Simulation summary

amorphous InGaZnO4, O atom (bonded to 1 In, 1 Ga and 1 Zn; 2.63 Å from the defect) at interstitial H (charge -1; as a hydroxyl; nearest metals In at 2.6 Å, Zn at 2.6 Å, Ga at 2.7 Å, In at 2.7 Å and In at 2.7 Å)
functional: HSE06 on r2SCAN geometries
remark: such values missed their lab check; a learned potential made the glass; metals trap two of the electrons, and in HSE06 such forms are almost never as stable as charge +1; the sign means little, as η is near 1
C_Q (e²qQ/h) of ¹⁷O: -3.51 MHz